According to r2SCANh, GeSi₅ (space group I4̄m2) (-0.5% equibiaxial strain in (110)) has a theoretical Eg of 1.13 eV.

At the DFT (PBEsol) level, AgCuSn₂ (space group Pnnm) shows a theoretical Eg of 0.00 eV.